First-principles data

Formula	Symmetry	Theory	Result	expt.
AlCu	#194	PET-OMat-S (machine-learned potential)	elastic constant C44 36.84 GPa; Poisson's ratio (Hill average) 0.346; longitudinal speed of sound in a polycrystal 5.341 km/s; transverse speed of sound in a polycrystal 2.590 km/s; elastic Debye temperature 363.2 K	-
rutile SnO2	-	GW (G0W0 from PBE)	calculated smallest direct gap 2.412 eV	band gap = 3.6 eV (n-type)